| crystal | system | theory | result |
|---|---|---|---|
| first transition state in the aqueous cleavage of the P-O bond of PO(OH)2-OSi(OH)3 (a cluster model of phosphosilicate glass) by HF | 3 further explicit waters, etchant at 1 mol/L, associative path; at this point: P-F forms and H transfer | B3LYP-D4/C-PCM | P(central)–O(leaving) bond length 1.574 Å; absolute value of the imaginary frequency 187 cm^-1; forming P–F bond distance 2.022 Å; bond angle between the attacking and departing groups 84 deg |
| first transition state in the aqueous cleavage of the P-O bond of PH(O)(OCH2CH3)-OCH2CH3 by OH⁻ | 3 further explicit waters, etchant at 1 mol/L, associative path; at this point: P-O forms | B3LYP-D4/C-PCM | P(central)–O(leaving) bond length 1.599 Å; absolute value of the imaginary frequency 177 cm^-1; forming P–O bond distance 2.181 Å; bond angle between the attacking and departing groups 87 deg |
| gaseous POF | name: fluorooxophosphorus | ωB97X-D3(BJ) | P–O distance 1.454 Å; P–F distance 1.585 Å; ∠F–P–O 110 deg |